DFT results

CsY2Ag3S5 in Cmcm
functional: DFT (r2SCAN)
nearest-neighbour Ag–S distance: 2.53 angstrom
nearest-neighbour Y–S distance: 2.73 angstrom
nearest-neighbour Cs–S distance: 3.48 angstrom

ZnFeGeO4 in P4122
functional: r2SCAN+U
net magnetization: 0.0 μ_B/atom

phenakite-type Li2BeF4
functional: DFT (r2SCAN)
electron DOS effective mass: 0.76 m₀
electron effective density of states (Nc) at 300 K: 1.7e+19 per cm³
energy offset of the second conduction band from the first: 1.96 eV
m_h*: 15 m₀
hole DOS effective mass: 21 m₀
hole effective density of states (Nv) at 300 K: 2.5e+21 per cm³

Tl3SbO7 in Cmcm
functional: DFT (r2SCAN)
L* (CIELAB colour): 52
CIELAB a*: -1
colour coordinate b*: 1
C*_ab: 2